First-principles data

AlGeP (space group P3m1, no. 156) by r2SCAN => net moment 0.0 μB/atom
SrBiTiNbO6 (space group F-43m, no. 216) by r2SCAN => net moment 0.0 μB/atom
Cs2PdP2 (space group Cmcm, no. 63) by r²SCAN+rVV10 => net moment 0.0 μB/atom
TiTaC2 (space group I41/amd) by r2SCAN => net moment 0.0 μB/atom
Hf8C5 (space group R-3m, no. 166) by r2SCAN => net moment 0.0 μB/atom
Be3P2 (space group I-42d, no. 122) by r²SCAN+rVV10 => net moment 0.0 μB/atom
Be2Nb2O7 (space group C2/c, no. 15) by HSE06 => net moment 0.0 μB/atom
K2C8Br (space group R-3m, no. 166) by r2SCAN => net moment 0.0 μB/atom
Pb3Lu2O6 (space group R-3c) by r2SCAN => net moment 0.0 μB/atom
K2CN2 (space group C2/m, no. 12) by r2SCAN => net moment 0.0 μB/atom
TiVMoB6 (space group P6mm, no. 183) by r2SCAN => net moment 0.0 μB/atom
Sr3Nb4O8Te (space group P21/m, no. 11) by PBEsol => net moment 0.0 μB/atom
MnPdPt2O6 (space group P1, no. 1) by r²SCAN+U => net moment 0.5 μB/atom
CuBeO2 (space group P42/mmc, no. 131) by r²SCANh => net moment 0.0 μB/atom
CuBeSe2 (space group P-4m2, no. 115) by r2SCAN => net moment 0.0 μB/atom
HfMoTeSe3 (space group P-3m1) by rev-vdW-DF2 => net moment 0.0 μB/atom